According to rev-vdW-DF2, 3R-tungsten(IV) selenide has a compression modulus of 50 GPa. As measured, WSe2 (P63/mmc) has a bulk modulus of 72 GPa.

According to HSE06 hybrid DFT, Gd incorporated on the Ba sublattice in Ba$_2$Nb$_5$O$_9$ (space group P4/mmm, tetragonal) (1 out of 4) has a N(E) within ~0.4 eV of E$_F$ of 0.130 states/eV per atom, a spin polarization near the Fermi level of 7.51 %, a cell spin magnetic moment of 7.445 μB and a largest local spin magnetic moment μ$_{spin}$ of 6.954 μB.

According to SevenNet-l3i5 (machine-learned potential), the (010) surface of Cd2HgSSe2 (space group Cmc21) (11.0 Å film) has a γ$_{surf}$ of 0.21 J/m^2.

According to HSE06 hybrid DFT, Ga$_8$P$_7$As (space group R3, rhombohedral) has a calculated largest energy gap near the Fermi level of 0.695 eV and a calculated E$_{LUMO}$ − E$_{HOMO}$ of 0.695 eV.

At the optB88-vdW level, a neutral S vacancy (next to 3 S and 4 Zr) in HfZr$_2$S$_6$ (space group P$\bar{3}$m1, trigonal) (36-atom host supercell, chemical potentials taken from the elemental phases) (remark: doubtful: it includes the strain energy of another functional's geometry) shows a formation energy of -0.07 eV.

At the r2SCAN0 level, P incorporated on the S sublattice (site 4 of 4) in W$_3$MoS$_4$Se$_2$Te$_2$ (space group P3m1, trigonal) (1 out of 16) (remark: doubtful) shows a cell spin magnetic moment of 0.500 μB and a largest local spin magnetic moment μ$_{spin}$ of 0.074 μB.

At the GGA-PBEsol level, Pt substituting for Ge in Fe3Ge (space group Fm-3m) (1 in 8) (remark: doubtful) shows a cell spin magnetic moment of 44.1 μB.

According to r2SCAN+D3(BJ), a sheet of VSn2PtS8 (space group Cm) (1 layer) has a cleavage energy of 0.32 J/m^2.

According to MS0, Y3Ru2Au (space group P4/mmm) (remark: doubtful: it includes the strain energy of another functional's geometry) has a formation enthalpy of -0.56 eV/atom.

According to optB86b-vdW, CaYAgIn (space group F-43m) has a N(E) within ~0.4 eV of E$_F$ of 0.564 states/eV per atom.

At the HSE06 hybrid DFT level, a thin (001)-oriented layer of MgZrSb (~7 Å thick, indexed on the ordered crystal's axes) shows a calculated band-gap energy of 0.00 eV.

According to GAM, ScCo$_2$BSi (space group I4mm, tetragonal) (remark: doubtful: it includes the strain energy of another functional's geometry) has a formation enthalpy of -0.47 eV/atom.

According to GGA-PBEsol, TaNbC (space group P3m1, trigonal) has a formation enthalpy of -0.61 eV/atom.

At the r2SCAN meta-GGA level, the (010) surface of Ba2HgAsSb (space group P21/m) (4.7 Å film) shows an ionization potential (IP) of 3.80 eV.

According to r2SCAN meta-GGA, a neutral S vacancy (4-fold site) in MgTa$_2$S$_4$ (space group Imm2, orthorhombic) (35-atom host supercell, chemical potentials taken from the elemental phases) has a formation energy of 3.79 eV.

According to r2SCAN+D4, Zn$_5$SSe$_2$Te$_2$ (space group I$\bar{4}$m2, tetragonal) has an effective mass of electrons of 0.13 m₀.

According to HSE06 hybrid DFT, the (100) surface of MnPt7Si2 (space group I4/mmm) (5.9 Å film) (remark: not the ground state) has a net magnetic moment μ of 0.50 μ_B/atom.

At the DFT-LDA level, Ir$_4$MgCd$_2$Si (space group Amm2, orthorhombic) shows a N(E) within ~0.4 eV of E$_F$ of 0.463 states/eV per atom.

According to r2SCAN meta-GGA, a neutral H interstitial in YbMgGe (space group Pnma) (24-atom cell) has a maximum displacement of a host atom from its unrelaxed position of 0.181 Å.

At the GGA-PBEsol level, the Pb$_4$SnTe$_5$ (100) surface (space group Immm, orthorhombic) (9.1 Å thick) shows an electron affinity (EA) of 3.91 eV.

At the GAM level, VFe$_2$Sn$_2$Pb (space group Cmmm, orthorhombic) (remark: doubtful: it includes the strain energy of another functional's geometry) shows a formation enthalpy of 0.29 eV/atom.

According to HSE06 hybrid DFT, the YAu$_3$Ga$_2$ (100) surface (space group C2/m, monoclinic) (22.9 Å thick) has an electron work function of 4.47 eV.

At the r2SCAN+rVV10 level, the BeZnTe$_2$ (11$\bar{2}$0) surface (space group P3m1, trigonal) (6.2 Å thick) shows an electron affinity (EA) of 3.65 eV.

According to r2SCAN meta-GGA, Mo incorporated on the Nb sublattice in CrTi$_2$NbN$_4$ (space group P2/m, monoclinic) (1 out of 4) has a cell parameter a of 5.162 Å, a b lattice parameter of 3.017 Å, a c lattice constant of 5.268 Å, a ⟨d⟩ from the doped site to its 6 NNs of 2.188 Å and a ΔV$_{atom}$/V$_{atom}$ of -0.422 %.